Simulation summary

PBEsol run on ZrTiO4 (zirconium titanium oxide) (#31), (100) surface plane, 3.9 Å thick film finished: ionization energy = 7.61 eV
revTPSS run on MgO (magnesium oxide) (#225), (110) surface plane, 10.5 Å thick film finished: ionization energy = 4.62 eV; vs lab value: MgO (Fm-3m): ionisation energy = 6.7 eV (MIES)